Computed values

KLi in #221
functional: PET-MAD-S 1.6 (machine-learned potential)
ΔE_mix vs. Im-3m K and Im-3m Li: 154.5 meV/atom